Calculated properties

Calculations on a defect pair of zirconium at the lanthanum position and aluminum at the lanthanum position (Zr_{La}–Al_{La}) in hexagonal La₂O₃ in #164 (charge -1, C1 symmetry, local vibrational mode: the 3rd highest of 4 found about its light atoms, mostly of atoms other than the defect's Al) with r2SCAN yield a share of the mode's kinetic energy (on an O 1.78 Å from the defect's Al) of 0.34, a share of the mode's kinetic energy (on an O 1.79 Å from the defect's Al) of 0.30, a share of the mode's kinetic energy (on an O 1.82 Å from the defect's Al) of 0.15, a share of the mode's kinetic energy (on an O 1.77 Å from the defect's Al) of 0.11 and a share of the mode's kinetic energy (on the defect's Al) of 0.07.
With r2SCAN, we obtain for a defect pair of silicon at the gallium position and beryllium at the gallium position (Si_{Ga}–Be_{Ga}) in beta-Ga₂O₃ (charge 0, at a 4-fold site of Ga, C1 symmetry, local vibrational mode: the 3rd highest of 4) (remark: may lie within the host's longitudinal optical band) a share of the mode's kinetic energy (on the defect's Si) of 0.31, a share of the mode's kinetic energy (on an O 1.67 Å from the defect's Si, the higher in share of 2 such) of 0.31, a share of the mode's kinetic energy (on an O 1.67 Å from the defect's Si, the lower in share of 2 such) of 0.11 and a share of the mode's kinetic energy (on an O 1.65 Å from the defect's Si) of 0.03.
Calculations on a defect pair of the oxygen self-interstitial and titanium at the indium position (Oᵢ–Ti_{In}) in bixbyite In₂O₃ (charge -1, C1 symmetry, local vibrational mode: the highest of 4) with r2SCAN yield a share of the mode's kinetic energy (on the defect's O) of 0.58, a share of the mode's kinetic energy (on an O 2.44 Å from the defect's O) of 0.17, a share of the mode's kinetic energy (on a Ti 1.79 Å from the defect's O) of 0.08, a share of the mode's kinetic energy (on an O 2.48 Å from the defect's O) of 0.08, a share of the mode's kinetic energy (on an O 2.62 Å from the defect's O) of 0.03 and a share of the mode's kinetic energy (on an O 2.38 Å from the defect's O) of 0.02.
Calculations on a defect pair of the carbon self-interstitial and vanadium at the silicon position in 4H-SiC (4H polytype, charge 0, Cs symmetry, local vibrational mode: the 3rd highest of 3, mostly of atoms other than the defect's C, in a phonon gap) with r2SCAN yield a share of the mode's kinetic energy (on a C 1.35 Å from the defect's C) of 0.47, a share of the mode's kinetic energy (on a nearby Si, the higher in share of 2 such) of 0.11, a share of the mode's kinetic energy (on a nearby Si, the lower in share of 2 such) of 0.11, a share of the mode's kinetic energy (on the defect's C) of 0.08 and a share of the mode's kinetic energy (on a V 1.86 Å from the defect's C) of 0.06.
With r2SCAN, we obtain for a defect pair of silicon at the indium position and beryllium at the indium position (Si_{In}–Be_{In}) in zincblende InP (charge 0, Cs symmetry, local vibrational mode: the 12th highest of 12 found about its light atoms, in a phonon gap) (remark: further local modes may be missing; the cell may be too small) a share of the mode's kinetic energy (on the defect's Si) of 0.27, a share of the mode's kinetic energy (on a P 2.32 Å from the defect's Si, the higher in share of 2 such) of 0.26, a share of the mode's kinetic energy (on a P 2.32 Å from the defect's Si, the lower in share of 2 such) of 0.08, a share of the mode's kinetic energy (on a P 2.34 Å from the defect's Si) of 0.06, a share of the mode's kinetic energy (on a P 2.33 Å from the defect's Si) of 0.04 and an angle of the motion from a ⟨111⟩ direction (for the defect's Si) of 10 degrees.
Calculations on a defect pair of silicon at the zinc position and lithium at the zinc position (Si_{Zn}–Li_{Zn}) in wurtzite ZnO (charge +1, Cs symmetry, local vibrational mode: the highest of 8 found about its light atoms, mainly a stretch of O-Si) with r2SCAN (remark: further local modes may be missing) yield a share of the mode's kinetic energy (on an O 1.64 Å from the defect's Si) of 0.50, a share of the mode's kinetic energy (on the defect's Si) of 0.43, a share of the mode's kinetic energy (on an O 1.66 Å from the defect's Si) of 0.04 and an angle of the motion from the c axis (for the defect's Si) of 11 degrees.
Calculations on Al on Mg's site next to B on Mg's site in MgO in Fm-3m (charge +2, Cs symmetry, local vibrational mode: the 3rd highest of 4, mostly of atoms other than the defect's B and Al) with r2SCAN yield a share of the mode's kinetic energy (on an O 1.41 Å from the defect's B, the highest in share of 3 such) of 0.32, a share of the mode's kinetic energy (on an O 1.41 Å from the defect's B, the 2nd highest in share of 3 such) of 0.31, a share of the mode's kinetic energy (on an O 1.41 Å from the defect's B, the 3rd highest in share of 3 such) of 0.31 and a share of the mode's kinetic energy (on the defect's B) of 0.04.
With r2SCAN, we obtain for a defect pair of phosphorus at the nitrogen position and manganese at the gallium position (P_{N}–Mn_{Ga}) in wurtzite GaN in #186 (charge 0, C3v symmetry, local vibrational mode: the 2nd highest of 2, 2-fold degenerate, in a phonon gap) a share of the mode's kinetic energy (on the defect's P) of 0.73, a share of the mode's kinetic energy (on a Ga 2.23 Å from the defect's P, the highest in share of 3 such) of 0.08, a share of the mode's kinetic energy (on a Ga 2.23 Å from the defect's P, the 2nd highest in share of 3 such) of 0.08 and a share of the mode's kinetic energy (on a Ga 2.23 Å from the defect's P, the 3rd highest in share of 3 such) of 0.08.
With r2SCAN, we obtain for a defect pair of the carbon self-interstitial and magnesium at a substitutional site (Cᵢ–Mg_{C}) in cubic diamond (C) (charge -2, C1 but nearly Cs symmetry, local vibrational mode: the 2nd highest of 2 found about its light atoms, mostly of atoms other than the defect's C) (remark: the defect has a further local mode, which wasn't calculated) a share of the mode's kinetic energy (on a C 1.51 Å from the defect's C) of 0.30, a share of the mode's kinetic energy (on a nearby C, the highest in share of 4 such) of 0.17, a share of the mode's kinetic energy (on a nearby C, the 2nd highest in share of 4 such) of 0.17, a share of the mode's kinetic energy (on a nearby C, the 3rd highest in share of 4 such) of 0.15 and a share of the mode's kinetic energy (on a nearby C, the 4th highest in share of 4 such) of 0.12.
With r2SCAN, we obtain for Si on Al's site next to interstitial N in wurtzite AlN in P63mc (charge 0, Cs symmetry, local vibrational mode: the highest of 2, an asymmetric N-N-Si stretch) a share of the mode's kinetic energy (on the defect's N) of 0.66, a share of the mode's kinetic energy (on an N 1.48 Å from the defect's N) of 0.22, a share of the mode's kinetic energy (on the defect's Si) of 0.10 and an angle of the motion from the c axis (for the defect's N) of 69 degrees.
With r2SCAN, we obtain for a defect pair of a missing selenium atom and phosphorus at the selenium position (v_{Se}–P_{Se}) in 2H-WSe₂ (2H polytype, at the measured lattice, charge -1, C1 symmetry, local vibrational mode: the 2nd highest of 3) a share of the mode's kinetic energy (on the defect's P) of 0.89, a share of the mode's kinetic energy (on a W 2.42 Å from the defect's P) of 0.05, a share of the mode's kinetic energy (on a W 2.41 Å from the defect's P) of 0.02, a share of the mode's kinetic energy (on a W 2.46 Å from the defect's P) of 0.02 and an angle of the motion from the c axis (for the defect's P) of 70 degrees.
Calculations on a defect pair of a missing gallium atom and oxygen at the arsenic position (v_{Ga}–O_{As}) in zincblende GaAs (charge 0, C3v symmetry, local vibrational mode: the only one, 2-fold degenerate) with r2SCAN (remark: another spin is lower in r2SCAN) yield a share of the mode's kinetic energy (on the defect's O) of 0.92, a share of the mode's kinetic energy (on a Ga 2.00 Å from the defect's O) of 0.02, a share of the mode's kinetic energy (on a Ga 2.01 Å from the defect's O, the higher in share of 2 such) of 0.02 and a share of the mode's kinetic energy (on a Ga 2.01 Å from the defect's O, the lower in share of 2 such) of 0.02.
Calculations on N on S's site next to N on S's site in 2H-WS2 in P63/mmc (2H polytype, at the measured lattice, charge 0, Cs symmetry, local vibrational mode: the 4th highest of 8, shared by the defect's N and N) with r2SCAN yield a share of the mode's kinetic energy (on the other of the defect's two N) of 0.50, a share of the mode's kinetic energy (on one of the defect's two N) of 0.44, a share of the mode's kinetic energy (on a W 2.00 Å from the defect's N) of 0.02 and an angle of the motion from the c axis (for the other of the defect's two N) of 51 degrees.